Calculated properties

rhombohedral ordered In0.6Ga0.4As0.2P0.8 (space group R3m) by OFR2 (remark: doubtful: it includes the strain energy of another functional's geometry) -> E_form -0.32 eV per atom
trigonal SnLiRbCl6 (space group P312), at 4 GPa by HSE06 -> computed band gap 4.35 eV
trigonal Ag2Cu2Co (space group P3m1), at 16 GPa by r2SCAN -> net magnetization 0.39 Bohr magnetons per atom
trigonal ordered In0.5Ga0.25Al0.25N (space group P3m1), on the lattice of Sc2GaAlN4 by r2SCAN -> mean nearest-neighbor separation 1.964 Å, average distance from the In site to its 4 nearest neighbors 2.086 Å
monoclinic ordered Ga0.5Al0.5BP2 (space group Pm), -2.4% biaxial strain in the (100) plane by MACE-MPA-0 (machine-learned potential) -> lowest optical phonon frequency at Γ (imaginary shown as negative) 63.62 cm⁻¹
tetragonal Al3P2Sb (space group P-4m2) by r2SCAN -> mean atomic volume 23.2 Å³/atom
wurtzite CdS (space group P63mc), +1.5% biaxial strain in the (0001) plane by Stillinger-Weber (force field) -> ΔE vs. the undeformed cell 4.711 meV atom⁻¹, avg. in-plane stress (+ = tension) 1.984 GPa
cubic GaRh2Zn (space group Fm-3m) by PBEsol (remark: without LO-TO splitting) -> highest-frequency Γ mode without LO–TO splitting 223 cm⁻¹
orthorhombic AlAg2Ca3 (space group Cmmm) by HSE06 -> computed band gap 0.00 eV
Al4Te4BrClI2 (space group P1) by LDA (remark: doubtful: it includes the strain energy of another functional's geometry) -> mixing enthalpy with respect to Cm Al2Te2ClI and Cm Al2Te2BrI 0.665 meV atom⁻¹
trigonal Al4In2P3Sb3 (space group P3m1), -3% biaxial strain in the (11-20) plane by MACE-MPA-0 (machine-learned potential) (remark: without LO-TO splitting) -> highest-frequency Γ mode without LO–TO splitting 430 cm⁻¹
cubic ordered Mg0.75Cd0.25PtIn (space group P-43m) by r2SCAN -> mean atomic volume 21.2 Å³/atom
orthorhombic AuCuRuV (space group Pmmm) by PBEsol+SOC -> D(E) averaged from about 0.2 eV below to about 0.2 eV above EF 0.652 states/eV per atom, largest local spin magnetic moment μ_spin 1.043 μB, largest orbital moment magnitude on any atom 0.014 μB
rhombohedral AlGa5InSb7 (space group R3m) by r2SCAN (remark: without LO-TO splitting) -> highest-frequency Γ mode without LO–TO splitting 322 cm⁻¹
As2Te3 (space group C2/m) by HSE06+D3(BJ) -> computed band gap 0.26 eV [observed: As2Te3 (monoclinic, C2/m): band gap = 1.0 eV (0 K)]
BaCaSr2Au8 (space group C2/m) by AM05 -> D(E) averaged from about 0.4 eV below to about 0.4 eV above EF 0.356 states/eV per atom